DFT results

At the DFT (LDA) level, TiZrBa2O6 (P4/mmm) (ε_biax = -4.5% in the (001) plane) shows a calculated Eg (direct) of 1.946 eV.
At the DFT-r2SCAN level, GaInY2S6 (P-6m2) shows a formation energy from the elements of -1.49 eV/atom.
According to GFN1-xTB (tight binding), SnSi5 (P3m1) has a polycrystalline shear modulus in the Voigt-Reuss-Hill approximation of 34.85 GPa, an E_VRH of 90.70 GPa, a c11 of 123.9 GPa, a c12 of 52.75 GPa, a c13 of 45.14 GPa and a c33 of 151.9 GPa.
At the PET-OMat-S (machine-learned potential) level, CdBeSSe (R3m) shows a polycrystalline shear modulus in the Voigt-Reuss-Hill approximation of 25.14 GPa, an E_VRH of 65.75 GPa, a c11 of 78.11 GPa, a c12 of 40.02 GPa, a c13 of 36.59 GPa and a c33 of 145.3 GPa.